ZrIn (space group P4/mmm, #123), (211) surface | r²SCAN+rVV10 | work function: 3.9 eV
CsGaSe3 (space group P2_1/c, #14) | r²SCAN+rVV10 | density: 4.60 g/cm³ | energy above competing phases: 5 meV/atom | cohesive energy: 3.32 eV/atom
Sc3Mg4Al (space group P4mm, #99) | r2SCAN | surface energy of the lowest termination of the easiest face: 1.01 J/m² | work function of the lowest termination of the easiest face: 3.77 eV
Sr2Ge (space group Fm-3m, #225) | r2SCAN | energy of formation: -0.6 eV/atom